Computed values

## BaAl4 in I4/mmm, biaxial ε_∥ = +1.5%, (001) plane
SevenNet-l3i5 (machine-learned potential) results
strain energy E_s: 2.052 meV per atom
mean in-plane stress (negative in compression): 0.899 GPa

## CoNiSi4 in R-3m, biaxial ε_∥ = +2%, (10-10) plane
CHGNet 0.3.0 (machine-learned potential) results
strain energy E_s: 2.625 meV per atom
mean in-plane stress (negative in compression): 2.297 GPa

## W3MoS3Se5 in Cm, -0.8% biaxial strain in the (100) plane
PET-OMAD-S+D3(BJ) (machine-learned potential) results
strain energy E_s: 2.052 meV per atom
mean in-plane stress (negative in compression): -2.280 GPa

## ordered In0.75Ga0.25N in Pm, biaxial ε_∥ = +2%, (001) plane
r2SCAN results
strain energy E_s: 8.661 meV per atom
mean in-plane stress (negative in compression): 4.918 GPa

## ordered Ge0.5Si0.5O2 in P-421m, uniaxial [001] strain of +1.5%, laterally clamped
PBEsol results
strain energy E_s: 3.380 meV per atom
σ (uniaxial, tension positive): 8.838 GPa

## ordered ZnS0.2Te0.8 in R3m, biaxial ε_∥ = +1.2%, (0001) plane
PET-OMat-S (machine-learned potential) results
strain energy E_s: 2.310 meV per atom
mean in-plane stress (negative in compression): 1.101 GPa

## BiSb3Se3Te3, atomically thin sheet, in-plane strain: -1.2%, biaxial
MACE-MPA-0 (machine-learned potential) results
strain energy E_s: 1.912 meV per atom
mean in-plane 2D stress (positive = tensile): -0.830 N/m

## Ba2FeNbO6 in P4/mmm, biaxial ε_∥ = +1.5%, (001) plane
PET-OMat-S (machine-learned potential) results
remark: not the ground state
strain energy E_s: 5.386 meV per atom
mean in-plane stress (negative in compression): 3.981 GPa

## TiS2 in P-3m1, biaxial ε_∥ = +3%, (0001) plane
PBE+D3(BJ) results
strain energy E_s: 15.49 meV per atom
mean in-plane stress (negative in compression): 4.687 GPa

## As3Sb in Pm, -1.6% strain applied along the [001] axis
PBEsol+D3(BJ) results
strain energy E_s: 2.960 meV per atom
σ (uniaxial, tension positive): -2.771 GPa

## Fe2S3 in R-3c, -1.5% strain applied along the [0001] axis
PBE results
strain energy E_s: 1.216 meV per atom
σ (uniaxial, tension positive): -2.112 GPa

## CoNi3Cu8 in Pm-3m, biaxial ε_∥ = -2.4%, (110) plane
EAM (force field) results
strain energy E_s: -5.508 meV per atom
mean in-plane stress (negative in compression): 0.826 GPa